{"formula": "AuGaTe2", "sg": "#164", "xc": "optB88-vdW", "average volume per atom [Å³ per atom]": 26.6}
{"formula": "MgZnSe2", "sg": "#156", "case": "uniaxial strain ε = +1.5% along [11-20]", "xc": "DFT (PBE)", "average volume per atom [Å³ per atom]": 25.4}